GeSi3 (P-4m2), Ge-site Ru, an ordered alloy / DFT-HSE06 / d_min(Ru–Si), q = 0: 2.30 angstrom / off-center distance of the Ru dopant, charge state 0: 0.03 angstrom
diamond cubic Si (Fd-3m), Ru on Si's site / DFT-r2SCAN / d_min(Ru–Si), q = 0: 2.32 angstrom / off-center distance of the Ru dopant, charge state 0: 0.04 angstrom
4H-SiC (P63mc), C-site Ru, on the 2a site with 4 Si neighbours at a mean 1.89 Å / DFT-r2SCAN / d_min(Ru–Si), q = -1: 2.19 angstrom / off-center distance of the Ru dopant, charge state -1: 0.54 angstrom / d_min(Ru–Si), q = -2: 2.20 angstrom / off-center distance of the Ru dopant, charge state -2: 0.60 angstrom